First-principles data

Formula, System, Functional, Remark, Result
a-SiO₂ (4.1 OH/nm²), "reaction CHO2* + H2 → HCOOH + H* at a full inhibitor layer of HCOOH (bound by HCOOH + OH* → CHO2* + H2O; 4.1 per nm²), 1.45 nm² surface unit cell", r2SCAN+rVV10, this method missed its lab check on layers' densities and losses; one patch of a glass that a learned potential made; the slab has a lower form, activation barrier (from the adsorbed state) 1.06 eV; transition-state energy (relative to the separated reactants) 0.99 eV; reaction energy (from the separated reactants to the adsorbed products) 0.46 eV; reaction energy (from the separated reactants to the separated products) 0.97 eV; desorption energy of the gaseous product 0.51 eV
"Si(111), with one H on each top Si atom", "etch step (*Si)3SiH + HF(g) + H2O(g) → (*Si)2SiHF + *SiH + H2O(g) (HF breaking the Si-Si back bond, with H2O as the proton's relay), 1.15 nm² cell", RPBE//r2SCAN+rVV10, r2SCAN+rVV10 missed its lab check on barriers, activation barrier (from the adsorbed state) 2.34 eV; transition-state energy (relative to the separated reactants) 2.15 eV; reverse barrier (from the adsorbed products) 2.00 eV
H-covered Si(001)-2×1, "reaction SiH4(g) + H* → SiH3* + H2(g) (exchange with a surface group; the two bonds swap partners) at a surface Ge atom next to Ge, 2.36 nm² cell", ωB97M-V//r2SCAN+rVV10, not checked against measurements, "activation barrier (from the adsorbed state) 2.72 eV; transition-state energy (relative to the separated reactants) 2.46 eV; reverse barrier (from the adsorbed products) 2.73 eV; overall barrier (largest rise from any state to a later one, desorption included) 2.72 eV"
β-Si3N4(0001) with 6.0 NH2 and 6.0 NH per nm², "etch step (*N)2(*NH)SiF + CH2F2(g) → (*N)2SiF2 + *NH(CH2F) (CH2F2 breaking the Si-N back bond (to *NH)), 1.50 nm² cell", rev-vdW-DF2//r2SCAN+rVV10, r2SCAN+rVV10 missed its lab check on barriers, activation barrier (from the adsorbed state) 3.83 eV; transition-state energy (relative to the separated reactants) 3.58 eV; overall barrier (largest rise from any state to a later one) 3.83 eV